Bi3SbO2Se4 (#8) by DFT-PBEsol (remark: doubtful: the cell and its end members may not have kept one structure) → Bi2OSe2–Sb2OSe2 mixing energy (Cmc21 endmembers as reference) -8.950 meV per atom
BiSb3O2Se4 (#8) by r2SCAN+D3(BJ)-ATM (remark: doubtful: it includes the strain energy of another functional's geometry) → Bi2OSe2–Sb2OSe2 mixing energy (Cmc21 endmembers as reference) 12.36 meV per atom